Calculated properties

compound; case; method; lowest Cd–Cl WBI; max. WBI(Cd–Cl); Cd–OH Wiberg bond index; lowest Wiberg index between cadmium and an aqua ligand; WBI_max(Cd–OH₂)
aqueous [CdCl2(OH)(H2O)2]⁻; trigonal bipyramidal, singlet; ωB97M-V/SMD//B3LYP-D4 with no outer waters; 0.22; 0.23; 0.22; 0.05; 0.06